DFT results

HfTiO$_{4}$ (hafnium titanate) [No. 7], -1% equibiaxial strain in (001)
functional: PBE
remark: doubtful
hole eff. mass (directional harmonic avg.): 2.980 m0

Mg$_{2}$SSe [No. 160]
functional: PBEsol+U
hole eff. mass (directional harmonic avg.): 0.631 m0

BaSrZr$_{2}$O$_{6}$ [No. 123]
functional: PBEsol
remark: doubtful
hole eff. mass (directional harmonic avg.): 1.223 m0

Zr$_{3}$Si$_{3}$N$_{8}$ [No. 166], using the Zr$_{3}$Ge$_{3}$N$_{8}$ cell parameters
functional: PBEsol
hole eff. mass (directional harmonic avg.): 0.631 m0

AuI (gold(I) iodide), 2D sheet
functional: PBE
hole eff. mass (directional harmonic avg.): 0.443 m0
average in-plane Young's modulus of the sheet: 5.57 N/m

SnWO$_{5}$ [No. 6], +1.6% equibiaxial strain in (001)
functional: PBEsol
remark: doubtful
hole eff. mass (directional harmonic avg.): 2.149 m0
E(ε) − E(0): 5.721 meV/atom

SrAl$_{2}$HfO$_{6}$ [No. 155]
functional: rev-vdW-DF2+U
remark: doubtful
hole eff. mass (directional harmonic avg.): 1.070 m0

TiSiC2 [P-4m2]
functional: PBE
hole eff. mass (directional harmonic avg.): 1.226 m0
modulus of rigidity (Hill average): 64.66 GPa
VRH Young's modulus: 173.6 GPa
c$_{11}$: 353.3 GPa
c$_{12}$: 62.69 GPa

SnSiGe$_{2}$O$_{8}$ [No. 10], [001], [010] shear strain component = +2.25%
functional: PBE
hole eff. mass (directional harmonic avg.): 1.483 m0
E(ε) − E(0): 1.981 meV/atom
τ: 2.827 GPa

Pb$_{6}$SSe$_{5}$ [No. 8]
functional: vdW-DF-cx+U
hole eff. mass (directional harmonic avg.): 0.270 m0

Al$_{2}$InGaO$_{6}$ [No. 146]
functional: r2SCAN
remark: doubtful
hole eff. mass (directional harmonic avg.): 1.843 m0

Cd$_{5}$Hg$_{3}$Te$_{8}$ [No. 8]
functional: TASK
hole eff. mass (directional harmonic avg.): 0.172 m0

CaSrHf2O6 [Amm2]
functional: r2SCAN
remark: doubtful
hole eff. mass (directional harmonic avg.): 1.804 m0

gamma-germanium nitride [No. 227]
functional: revTPSS
remark: doubtful
hole eff. mass (directional harmonic avg.): 0.907 m0

BaCaHf$_{2}$O$_{6}$ [No. 123], using the BaCaTi$_{2}$O$_{6}$ cell parameters
functional: PBEsol
remark: doubtful
hole eff. mass (directional harmonic avg.): 1.132 m0

ZrTi$_{3}$O$_{8}$ [No. 10], +3% equibiaxial strain in (100)
functional: GFN1-xTB (tight binding)
hole eff. mass (directional harmonic avg.): 0.932 m0
E(ε) − E(0): 13.14 meV/atom
half-trace of the in-plane stress tensor (compression negative): 6.996 GPa

LaY$_{5}$O$_{9}$ [No. 8], +1.6% equibiaxial strain in (001)
functional: PBE
remark: doubtful
hole eff. mass (directional harmonic avg.): 5.191 m0

CaHF (calcium hydride fluoride) [No. 216]
functional: LDA
hole eff. mass (directional harmonic avg.): 2.200 m0

ZrGeSi2O8 [P3m1]
functional: r2SCAN+rVV10
hole eff. mass (directional harmonic avg.): 2.030 m0

Mg2LaTaO6 [R-3]
functional: PBEsol
remark: doubtful
hole eff. mass (directional harmonic avg.): 1.691 m0

Sr$_{2}$HfSnO$_{6}$ [No. 83]
functional: PBE
hole eff. mass (directional harmonic avg.): 1.152 m0
modulus of rigidity (Hill average): 91.05 GPa
VRH Young's modulus: 226.7 GPa
c$_{11}$: 244.5 GPa
c$_{12}$: 88.03 GPa

PbAl2TiO6 [R32]
functional: TPSS
hole eff. mass (directional harmonic avg.): 1.579 m0

ScPb$_{2}$NbO$_{6}$ [No. 38]
functional: TPSS
hole eff. mass (directional harmonic avg.): 0.600 m0

orthorhombic sodium hydroxide, -1.5% uniaxial strain parallel to [100]
functional: LAK
remark: doubtful
hole eff. mass (directional harmonic avg.): 2.172 m0